antiperovskite Sc3InN
functional: GGA-PBE
remark: without LO-TO splitting
top optical phonon: 456 cm⁻¹

Ta3W4 (R3, No. 146), shear strain of +4.5% between the [1-100] and [11-20] directions
functional: GGA-PBE
mean distance to the nearest neighbour: 2.721 Å
shortest distance from Ta to its first shell of neighbours: 2.709 Å
longest distance from Ta to its first shell of neighbours: 3.313 Å

ZrPt2NiGe4 (Pm, No. 6), -1% [010] uniaxial strain
functional: r²SCAN
density of states within about 0.2 eV of the Fermi level: 0.452 states/eV per atom

RbBiZr2O6 (P4/mmm)
functional: HSE06@PBE
calculated band gap: 3.40 eV